PbCoF4 (C2/m) was studied in PBEsol, where its volume equals 15 Å³ per atom.

AgHg2GaTe4 (I-4) was studied in r2SCAN, where its volume equals 33 Å³ per atom.

Within r²SCAN+D3(BJ), SiSeS (Pbcm) (Pbcm ordering, 67% unlike pairs) is found to have a volume of 26 Å³ per atom.

HfW4Si3C8 (P3m1) ((0001) in-plane biaxial strain of +3%) was studied in PBEsol, where its volume equals 13 Å³ per atom.